antipolar Hf0.5Zr0.5O2 (orthorhombic, Pbca, No. 61) with cation-site occupancies of 6.25% La and 3.12% Ce and a compensating O-site vacancy fraction of 1.56%, stress-free, one quasi-random Zr15Hf14La2CeO63 cell by r2SCAN+rVV10 => Ce effective coordination number 6.8, mean bond distance of Ce to its bonded neighbours 2.275 Å, O effective coordination number 3.3, mean bond distance of O to its bonded neighbours 2.148 Å